Computed values

- SrThP2 [R-3m]: r2SCAN+rVV10 mh (∥ ab) 0.53 mₑ, hole eff. mass (c direction) 0.89 mₑ
- BaZn2(BO3)2 [P-1]: r2SCAN hole mass mh at 26 degrees from [101] 2.0 mₑ, hole mass mh at 4 degrees from [11−1] 5.2 mₑ, hole mass mh at 23 degrees from [1−1−1] 10 mₑ
- Na2LiGaAs2 [Cmce]: r2SCAN hole eff. mass (c direction) 0.42 mₑ, mh* (∥ a) 0.44 mₑ, m*h,b 2.3 mₑ
- NaBiWTeO8 [I-4]: r2SCAN mh (∥ ab) 4.5 mₑ, hole eff. mass (c direction) 8.1 mₑ